Computed values

Calculations on Mg$_{Zn}$ in Al2 Cu2 Zn1 (P2/c) (1 in every 6 substituted) with DFT-PBEsol yield a substitutional energy of 0.16 eV.
Calculations on Au substituting for Ir (next to 10 Ir and 2 Rh) in Ir7Rh (Fm-3m) (1 in 28) with TM (remark: doubtful: it includes the strain energy of another functional's geometry) yield a substitutional energy of 0.98 eV.